Calculated properties

Formula, Symmetry, Case, Method, Remark, Photon energy at which the absorption coefficient reaches 1 μm⁻¹ [eV]
Na2FeRhO4, P2/m, "gap: HSE06, wavelength: 193, thickness: 500", "r²SCAN+U with independent particles and HSE06's gap, where absorption reaches 1 per μm", -, 2.34
InTeI, P3m1, -, "r²SCAN+rVV10 with independent particles and HSE06's gap, where absorption reaches 1 per μm", -, 1.90
La2Ti2O5S2, "I4/mmm, no. 139", "gap: HSE06, wavelength: 589, thickness: 500", "r²SCAN with independent particles and HSE06's gap, where absorption reaches 1 per μm", 0.72 eV above the gap, 2.79
SrSn2S3, "Imm2, no. 44", -, "r²SCAN+rVV10 with independent particles and HSE06's gap, where absorption reaches 1 per μm", -, 0.73
ZnGa4Se5, "Cmcm, no. 63", -, "r²SCAN with independent particles and HSE06's gap, where absorption reaches 1 per μm", -, 1.69
K3LiCuSiAs3, P-6, -, "r²SCAN with independent particles and HSE06's gap, where absorption reaches 1 per μm", 0.90 eV above the gap, 1.60
GaN3, "C2/c, no. 15", -, "r²SCAN with independent particles and HSE06's gap, where absorption reaches 1 per μm", "by direct transitions alone, 0.63 eV above the indirect gap", 2.83
Zn3Ge2Te5, "R3m, no. 160", -, "r²SCAN with independent particles and HSE06's gap, where absorption reaches 1 per μm", "by direct transitions alone, 0.06 eV above the indirect gap", 1.28
K2Se3, Immm, -, "an independent-particle absorption spectrum (r²SCAN+rVV10, shifted to HSE06's gap)", 0.86 eV above the gap, 2.28
Pb4Lu2O7, "P2_1, no. 4", -, "r²SCAN with independent particles and HSE06's gap, where absorption reaches 1 per μm", "by direct transitions alone, 0.06 eV above the indirect gap", 3.12
gallium(II) selenide (GaSe), "P-3m1, no. 164", -, "r²SCAN with independent particles and HSE06's gap, where absorption reaches 1 per μm", 0.31 eV above the gap, 1.87
BiCrMoO6, "Pna2_1, no. 33", "gap: own, wavelength: 589, thickness: 500", "r²SCAN+U with independent particles and r²SCAN+U's gap, where absorption reaches 1 per μm", "by direct transitions alone, 0.19 eV above the indirect gap", 1.95
Ca2CuTaO6, "P2_1/c, no. 14", -, "r²SCAN+U with independent particles and r²SCAN+U's gap, where absorption reaches 1 per μm", -, 1.40
rock-salt thallium(I) bromide, "Fm-3m, no. 225", -, "r²SCAN with independent particles and HSE06's gap, where absorption reaches 1 per μm", -, 2.90
La2TiVO6, P21/c, -, "r²SCAN+U with independent particles and r²SCAN+U's gap, where absorption reaches 1 per μm", "by direct transitions alone, 0.16 eV above the indirect gap", 1.19
Si3O6I, C2/m, "gap: G0W0, wavelength: 589, thickness: 500", "r²SCAN with independent particles and G0W0's gap, where absorption reaches 1 per μm", "by direct transitions alone, 0.10 eV above the indirect gap", 4.61